CCSD(T)//ωB97X-D3(BJ) predicts that the gas-phase reaction e + AgS → S⁺ + Ag + 2e (remark: not checked against measurements) has a thermodynamic threshold (T = 0 K) of 12.47 eV.

HSE predicts that interstitial O near the a-HfO2/a-In3GaZn2O8 interface (d = 2.8 Å from interface 1 into a-HfO2, first shell: 3 Hf / 1 O (charge +2), 3 Hf (charge -2)) (remark: one site in one model; one charge is only metastable; the glass itself may hold the carrier; the defect moves or rebonds away from this site; this method missed its lab check) has an E(+2/0) − EV, with EV of amorphous In3GaZn2O8 of -0.28 eV, a thermodynamic transition level (+2/0), energy below the conduction band minimum of amorphous In3GaZn2O8 of 2.54 eV, an E(+2/0) − EV, with EV of amorphous HfO2 of 0.16 eV and a thermodynamic transition level (+2/0), energy below the conduction band minimum of amorphous HfO2 of 5.39 eV.

r²SCAN with semicore states predicts that an In atom (bonded to 6 O at 2.11 to 2.37 Å) (the higher in coupling of 2 such) in amorphous In2O3 (defect-free, quenched sample 3) (remark: such values missed their lab check, which had only other elements; a learned potential made the glass) has a ¹¹⁵In C_Q of 127 MHz.

r²SCAN gives the phosphorus–phosphorus complex (P_Ge–P_Si) in zinc-blende SiGe in F-43m, #216 (chemically ordered alloy, most stable configuration at every charge state) (remark: not checked against measurements) a relaxation volume ΔV_rel of the +1 charge state, Fermi energy at the valence band edge of -2.6 Å3, a relaxation volume (charge state +1, electron reservoir at the CBM) of -5.4 Å3, a change in formation energy per unit tensile biaxial strain in the (001) plane for charge state +1 with the Fermi level at the valence band maximum of 18 meV/%, a dE_f/dε for uniaxial stress ∥ [110] (ε > 0 in tension, q = +1, EF = E_VBM, min. over orientations) of -29 meV/% and a maximum strain derivative of the defect formation energy over orientations, uniaxial tension along [110], charge state +1, Fermi level at the VBM of 46 meV/%.

BEEF-vdW on rescaled rev-vdW-DF2 geometries predicts that the In_Si defect 3.1 Å beneath the Ni-terminated (100) surface of δ-Ni2Si (crystal axes b, a, c in order of increasing length) (remark: the same calculation in rev-vdW-DF2 missed its lab check on pure metals; the clean slab may be magnetic) has a reaction energy of In-for-Si substitution by InH3 gas, with 3/2 H2(g) and solid Si as by-products of 0.01 eV.

LDA on rescaled PBEsol geometries gives the ledge along [1-11] on the (110)-oriented surface of cubic AlNi in Pm-3m, #221 (non-reconstructed (6 5 -1) vicinal slab, 1 ML step height, 12.9 Å terrace width) (remark: such dipoles came out smaller than the few measured ones) a step-edge dipole p_step per unit cell along the step (positive if the work function drops) of 0.188 D.

ωB97M(2)//PBE0-D3(BJ) gives the gas-phase reaction YMe3 + H2O → YMe2(OH) + CH4 (remark: not checked against measurements) a reaction enthalpy ΔHr at T = 298 K of -205.6 kJ mol⁻¹.

DD-PBE0 gives N_O in amorphous In-Zn oxide (In:Zn = 2:1) (at an O site originally bonded to Zn at 1.87 Å, In at 2.04 Å, Zn at 2.05 Å) (remark: a learned potential made the glass; not checked against measurements, and a related check on crystals missed; one site in one model) a V_O filling energy per ½N2 (charge 0 vacant, -1 occupied, εF at the CBM, negative if energy is released) of 1.60 eV and a V_O filling energy per ½N2 (charge +2 vacant, -1 occupied, εF at the CBM, negative if energy is released) of 0.16 eV.

rev-vdW-DF2 predicts that HCO on CH2CHCH2-precovered Rh(111) (3.0 CH2CHCH2/nm²) (periodic surface cell of 1.01 square nanometres) (remark: this method missed its lab check on clean surfaces) has a formation energy w.r.t. CH4(g) + H2O(g) + H2(g) of 1.15 eV.

r²SCAN+rVV10 on rescaled rev-vdW-DF2 geometries predicts that P_Al in RuAl(110) (Al/Ru-terminated, site depth 4.2 Å) (remark: the same calculation in rev-vdW-DF2 missed its lab check on pure metals; the slab may have a lower magnetic state) has a reaction energy of P-for-Al substitution by PH3 gas, with 3/2 H2(g) and solid Al as by-products of -0.31 eV.

RPBE-D3//r²SCAN+rVV10 predicts that tBuNHNH2 adsorbed on hydroxylated α-Al2O3(0001), with 15.3 bridging OH per nm² (undissociated, 0.73 molecules/nm²) (remark: not checked against measurements) has an adsorption energy (negative if bound) of -0.90 eV.

transition-state theory on ωB97M-V//r²SCAN+rVV10 gives Mo(CO)6 adsorbed on a full inhibitor layer of 1,2,4-triazole (bound by triazole + NH2* → C2H2N3* + NH3; 3.4 per nm²), less one molecule per cell, on amorphous Si3N4 with 4.3 NH2 and 4.3 NH per nm² (1.16 nm² cell) (remark: not checked against measurements; one patch of a glass that a learned potential made; the slab has a lower form; with estimated vibrations) an Arrhenius Ea for molecular desorption at 250 °C of 0.68 eV, a base-10 logarithm of the rate constant for desorption of the intact molecule in s⁻¹ at 150 °C of 8.3, a base-10 logarithm of the rate constant for desorption of the intact molecule in s⁻¹ at 250 °C of 9.9 and a base-10 logarithm of the rate constant for desorption of the intact molecule in s⁻¹ at 350 °C of 10.9.

rev-vdW-DF2 + harmonic transition-state theory gives oxygen ingress at the Co/Si-terminated (100) face of CoSi (oxygen at 1.3 atoms per nm², moving from its lowest energy minimum at depths up to 2.15 Å to its lowest at depths of 2.15 to 4.3 Å) (remark: not checked against measurements; a lower route may have been missed) a rate constant at 200 °C expressed as log₁₀(k/s⁻¹) of -2.1, a rate constant at 300 °C expressed as log₁₀(k/s⁻¹) of 0.6 and a rate constant at 400 °C expressed as log₁₀(k/s⁻¹) of 2.5.

HSE06 on r²SCAN geometries predicts that an H atom (neighbours Zn at 1.77 Å (which has 4 O), In at 2.38 Å (5 O); nearest O at 2.29 and 2.43 Å) with the most spin in its sphere at interstitial H (charge 0; as H on metal; nearest metals Zn at 1.8 Å, In at 2.4 Å, Zn at 2.6 Å, In at 2.7 Å and Zn at 2.8 Å) in amorphous InGaZnO4 of low density (5.24 g/cm³) (remark: a learned potential made the glass; the structure isn't a minimum in HSE06; this form is never the stable one in HSE06) has a s-channel spin population in the atom's projector augmented-wave sphere of 0.236 electrons.

rev-vdW-DF2 predicts that the reaction IrCl(CO)3* → IrCl(CO)2* + CO* on Ir(111) (remark: this method missed its lab check; it probably has a faster way to split) has a transition-state energy relative to the adsorbed reactant of 0.02 eV and a transition-state energy relative to the gas-phase reactant of -3.31 eV.

CCSD(T)//PBE0-D3(BJ) predicts that the gas-phase reaction Al(CH3CH(CH2)CH3)2(acac) → Al(CH3CH(CH2)CH3)(acac) + CH3CH(CH2)CH3 (acac: acetylacetonate) (remark: not checked against measurements) has a reaction enthalpy ΔrH at T = 298 K of 308.3 kJ mol⁻¹.

ωB97X-D3(BJ) gives the gas-phase protolysis Ni(acac)2 + CH3OH → Ni(CH3O)(acac) + Hacac (Hacac: acetylacetone (enol), acac: acetylacetonate) (remark: a ground state's spin is unsure) a R_Ni–O (reacting bond in reactant 1) of 1.93 angstrom, a Mayer bond index for the Ni-O bond that reacts in the first reactant of 1.03 and a Hirshfeld stockholder charge of the first reactant's nickel atom of 0.42 e.

r²SCAN with HSE06 band edges gives a manganese dopant on an aluminum site in wurtzite AlN in P6_3mc, #186 (growth conditions chosen to minimise the dopant's formation energy, chemical potentials of -0.36 eV (Mn) and -2.23 eV (Al) referenced to the elements) (remark: not checked against measurements) a formation energy in the +2 charge state with the Fermi level at the valence band maximum of -1.60 eV, a formation energy in the +1 charge state with the Fermi level at the valence band maximum of -0.41 eV, a formation energy in the 0 charge state with the Fermi level at the valence band maximum of 1.40 eV, a formation energy in the -1 charge state with the Fermi level at the valence band maximum of 4.09 eV, a formation energy in the -2 charge state with the Fermi level at the valence band maximum of 10.28 eV and a formation energy (EF = Eg/2) of 1.29 eV.

ωB97M-V//ωB97X-D3(BJ) predicts that the gas-phase dissociative ionization e⁻ + SeMe → Se + CH3⁺ + 2 e⁻ (remark: not checked against measurements) has a thermodynamic threshold (T = 0 K) of 12.43 eV.

DD-RSH-CAM gives substitutional cobalt in diamond-cubic Ge in Fd-3m, #227 (remark: a charge may not be stable; a further charge may be stable; this method missed its lab check) a lowest charge state that is stable of -2 e.

RPBE-D3//r²SCAN+rVV10 predicts that Al(NMe2)3 adsorbed on fluorinated monoclinic HfO2(-111), with 18.3 F per nm² (undissociated, 0.76 molecules/nm²) (remark: not checked against measurements; counts from the monomer, though the vapour can be largely dimers; the surface is metastable, as it has a lower form; a bond of the surface opens) has an adsorption energy (negative if bound) of -1.36 eV.

optB88-vdW//rev-vdW-DF2 predicts that CH2NH* decomposition to CH2* + NH* on an Si-terminated PtSi(011) slab with axes labelled so that b < a < c (remark: the same calculation in rev-vdW-DF2 missed its lab check) has a transition-state energy relative to the adsorbed reactant of 1.69 eV and a transition-state energy relative to the gas-phase reactant of -0.30 eV.

HISS + transition-state theory with r²SCAN prefactors predicts that oxygen vacancy in amorphous In–Ga–O (In:Ga = 1:1) (average over sites) (remark: a learned potential made the glass; not checked against measurements) has a log10 vacancy hopping rate [s⁻¹], lowest-Ea jump, charge +2, 100 °C of 1.9, a log10 vacancy hopping rate [s⁻¹], lowest-Ea jump, charge +2, 250 °C of 5.2 and a log10 vacancy hopping rate [s⁻¹], lowest-Ea jump, charge +2, 400 °C of 7.0.

RPBE-D3//r²SCAN+rVV10 predicts that CoCp2 adsorbed on hydroxylated anatase TiO2(001), with 4.7 terminal OH per nm² (coverage 0.78 per nm², intact) (remark: not checked against measurements; the gap nearly closes, so it's sensitive to the cell and method; the real surface's reconstruction is left out) has an adsorption energy (negative if bound) of -1.41 eV.